Simulation summary

OH-terminated amorphous SiO$_2$ (4.1 OH nm⁻²), reaction O-H* + Ru(acac)2(CO)2 → O-Ru(acac)(CO)2* + Hacac (Ru(acac)2(CO)2 = bis(acetylacetonato)dicarbonylruthenium) at a full inhibitor layer of acetic acid (bound by AcOH + OH* → C2H3O2* + H2O; 3.4 per nm²), surface cell area 1.45 nm², p = 10 Pa by transition-state theory on optB88-vdW//r2SCAN+rVV10 (remark: not checked against measurements; crowded by its periodic images; from a constrained structure, not a true saddle; one patch of a glass that a learned potential made; other bonds change too; the slab has a lower form; with estimated vibrations) -> log10 of the first-order rate constant for reaction of the adsorbed species, in s⁻¹, at 250 °C -10.5
magnesium oxide (MgO), manganese substitutional on magnesium ($\mathrm{Mn_{Mg}}$), +2 charge state with 3 unpaired e⁻ by HSE06 -> direction-independent on-site spring constant k of manganese 28.8 eV/Å²
wurtzite-structure AlN containing 16.7 at.% calcium and 16.7 at.% titanium relative to total cations, (0001) film, equibiaxial strain +3%, one SQS realization (Al$_{32}$Ca$_8$Ti$_8$N$_{48}$), single polarization domain by LDA (remark: not checked against measurements) -> elastic stiffness coefficient c11 (Voigt notation) 259 GPa, elastic stiffness coefficient c12 (Voigt notation) 118 GPa, elastic stiffness coefficient c13 (Voigt notation) 114 GPa, elastic stiffness coefficient c33 (Voigt notation) 165 GPa, elastic stiffness coefficient c44 (Voigt notation) 98 GPa
amorphous phase of In-Ga-Zn-O with 2:1:1 cation stoichiometry, In atom (bonded to 6 O at 2.11 to 2.44 Å) (the lower in coupling of 2 such), quenched sample no. 4, free of defects by HSE06 on r2SCAN geometries (remark: such values missed their lab check, which had only other elements; a learned potential made the glass) -> ¹¹⁵In quadrupole coupling C_Q (eQV_zz/h) -164 MHz
bare (110) face of molybdenum, MoCl5 adsorbed on a full inhibitor layer of trichloro(propyl)silane (bound by Si(nPr)Cl3 → SiC3H7* + 3 Cl*; 2.0 per nm²), surface cell area 1.54 nm², p = 10 Pa by transition-state theory on r2SCAN+rVV10 (remark: not checked against measurements; the inhibitors move aside, over an unknown barrier; with estimated vibrations) -> log10(θ) at adsorption-desorption equilibrium for the intact molecule, 400 °C, reactions ignored 0.0
gas-phase dissociative electron attachment e⁻ + LaH(OMe)2 → La(OMe)2⁻ + H by CCSD(T)//ωB97X-D3(BJ) (remark: not checked against measurements) -> thermodynamic threshold energy at 0 K 1.96 eV
rhodium silicide (RhSi) [Pnma], oxygen trapped by the silicon vacancy, O coordinated by 2 Si and 1 Rh, vacancy formation energy included, O referenced to O$_2$ gas and removed Si to elemental Si by PBEsol on rescaled r2SCAN geometries (remark: not checked against measurements) -> solution energy E$_{sol}$ excluding zero-point energy 1.84 eV, ZPE-corrected solution energy (ZPE from r2SCAN) 1.86 eV
reaction Sc(MeCp)3(g) + 3 [Al(CH3)2Cl]2(g) → Al3Sc(s) + 3 Al(CH3)Cl2(g) + 9/2 cyclo[C(CH2)CHCHCHCH](g) + 21/2 H2(g) by ωB97M-V with measured sublimation enthalpies and rev-vdW-DF2's formation energy of the solid (remark: this method missed its lab check) -> Δ$_r$H(298 K) 15.86 eV